Simulation summary

## Zn$_2$Si$_5$P$_4$H$_4$ [I$\bar{4}$2d, no. 122]
r2SCANh results
computed band gap: 0.8 eV

## Ba$_2$SrMgTe$_2$S$_3$ [P2$_1$/m, no. 11]
r2SCAN+rVV10 results
computed band gap: 0.2 eV